Calculated properties

Formula & Symmetry & Case & Method & Substitution energy [eV] \\
\hline
Cu2 O2 Sr1 & I41/amd, #141 & S_O center, 1 in 20 & HSE06 hybrid DFT & 1.4 \\
Bi1 La1 Y1 & I4/mmm, #139 & Zr_La center, 1 in 10 & r2SCAN meta-GGA & 0.8 \\
Mo1 N6 Sc5 & C2/m, #12 & P_N center (site 2 of 2), 1 in 18 & DFT (PBEsol) & 3.5 \\
MgRh4Zn2Ge & P4/mmm & Au substituting for Zn (site 2 of 2), 1 in 8 & r²SCAN+rVV10 & 1.4 \\